Q: What does r2SCAN+rVV10 give for tetragonal (P42/nmc) HfO2 with Si on 6.25% of the cation sites (clamped to the polar phase's (111) plane at -1% biaxial strain, in its own lowest orientation, one quasi-random Hf30Si2O64 cell) (remark: the tetragonal cell is distorted, and is tetragonal only on average)?
A: The mean Born effective charge of Si is 3.90 e, the mean Born effective charge of Hf is 5.18 e and the mean Born effective charge of O is -2.55 e.

Task: estimate the r2SCAN+rVV10 result for monoclinic ZrO2 (P21/c) alloyed with Si at 18.8% of the metal sites (unstressed, disorder represented by a single Zr26Si6O64 quasirandom cell) (remark: the monoclinic phase is strongly distorted; a more distorted form of the stress-free monoclinic phase is lower).
Answer: mean Born effective charge of Si 4.16 e, mean Born effective charge of Zr 5.23 e and mean Born effective charge of O -2.52 e

Q: What does r2SCAN+rVV10 give for polar o-ZrO2 with 6.25% of the cations replaced by Si ((111) growth plane, -1% biaxial strain, disorder represented by a single quasi-random Zr30Si2O64 supercell)?
A: The mean Born effective charge of Si is 4.19 e, the mean Born effective charge of Zr is 5.34 e and the mean Born effective charge of O is -2.64 e.

Task: estimate the r2SCAN+rVV10 result for polar o-Hf0.5Zr0.5O2 with 3.12% of the cations replaced by Si (unstressed, disorder represented by a single Zr16Hf15SiO64 quasirandom cell).
Answer: mean Born effective charge of Si 4.10 e, mean Born effective charge of Hf 5.24 e, mean Born effective charge of Zr 5.32 e and mean Born effective charge of O -2.62 e

Q: What does r2SCAN+rVV10 give for Hf0.5Zr0.5O2 in the tetragonal P42/nmc phase with 6.25% silicon substitution on the cation sublattice (polar-phase (111) in-plane lattice, ε∥ = -2%, this phase in its lowest-energy epitaxial orientation, single quasirandom Hf15Zr15Si2O64 supercell) (remark: the tetragonal cell is distorted, and is tetragonal only on average)?
A: The mean Born effective charge of Si is 3.91 e, the mean Born effective charge of Hf is 5.22 e, the mean Born effective charge of Zr is 5.28 e and the mean Born effective charge of O is -2.58 e.